Compound & Space group & System & Functional & ¹⁷O nuclear quadrupole coupling e²Qq/h [MHz] & Spin density integrated over the atom's Voronoi cell [electrons] \\
\hline
monoclinic HfO2 & P21/c & In on Hf's site next to N on O's site, charge +1, spin 1/2, on the O site with 3 Hf at a mean 2.08 Å, about C1 symmetry, nucleus: O with 1 N at 1.39 Å and 3 Hf at 2.24 to 2.29 Å, 1.39 Å from the atom with the most spin & r2SCAN on HSE06 geometries & -11.6 & 0.114 \\
theta-alumina & C2/m, monoclinic & hydrogen–vacancy complex (H$_{i}$–V$_{Al}$), charge +1, spin 3/2, on the Al site with 4 O at a mean 1.77 Å, about Cs symmetry, nucleus: O with 3 Al at 1.75 to 1.85 Å, 2.65 Å from the atom with the most spin, mean of 2 alike & r2SCAN on HSE06 geometries & 3.39 & 0.039 \\